PbZnSn₂Se₄ [C2/m], lattice parameters set to PbCdSn₂Se₄ values | GGA-PBEsol | mean distance to the closest neighbouring atom 2.734 Å | mean bond length between the Zn site and its 6 nearest neighbours 2.745 Å
L12 Ni3Mn [Pm-3m], on the lattice of Ni3Pd | r2SCAN meta-GGA | mean distance to the closest neighbouring atom 2.551 Å | mean bond length between the Mn site and its 12 nearest neighbours 2.551 Å